Calculated properties

AgAu2Zn (No. 166), (11-20) surface plane, 8.6 Å thick film by r²SCAN -> work function 4.43 eV
Nb5Pd4Au (P4/mmm), (110) surface, 7.9 Å film by r2SCAN+D3(BJ) -> work function 4.24 eV
Mg3N3W (No. 63), (0 0 1) surface plane, 11.1 Å thick film by vdW-DF-cx -> work function 3.06 eV
W2S3Te, V substituting for W (next to 5 S and 1 Te) in a sheet, 1 in 12 by DFT-LDA (remark: doubtful) -> work function 5.92 eV
GaMg3, (111) surface slab, ~12 Å thick, outermost Ga replaced by In by GGA-PBEsol -> work function 3.79 eV
IrLa2Mg4Rh (No. 38), (0 1 0) surface plane, 10.4 Å thick film by HSE -> work function 3.09 eV
S2Se2VZr (No. 10), freestanding sheet, 1 monolayer by r2SCAN+D3(BJ) -> work function 5.96 eV
BiHfZr (No. 107), (1 1 0) surface plane, 7.9 Å thick film by HSE -> work function 3.77 eV
LuPtSn (No. 189), (10-10) surface plane, 12.8 Å thick film by vdW-DF2 -> work function 4.00 eV
CaCoP2Rh (No. 119), (1 0 0) surface plane, 7.8 Å thick film by HSE (remark: doubtful) -> work function 4.16 eV
Ba2P (No. 227), (1 1 0) surface plane, 11.6 Å thick film by DFT-LDA -> work function 2.40 eV
Mo2NiRu (No. 139), (1 0 0) surface plane, 7.6 Å thick film by DFT-LDA -> work function 4.75 eV
IrO6Sc2 (No. 136), (0 0 1) surface plane, 18.7 Å thick film by GGA-PBEsol -> work function 3.84 eV
PdSe6WZr, Sb substitutional on Se (site 4 of 6) in a sheet, 1/18 substitution by DFT-LDA (remark: doubtful) -> work function 5.58 eV
La2Ni2Ag (P4/mbm), (101) surface, 11.8 Å film by r²SCAN -> work function 2.70 eV
palladium silicide (Pd2Si) (No. 225), (3 1 1) surface plane, 11.9 Å thick film by HISS -> work function 4.47 eV; vs observed: Pd2Si (P-62m): work function = 5.1 eV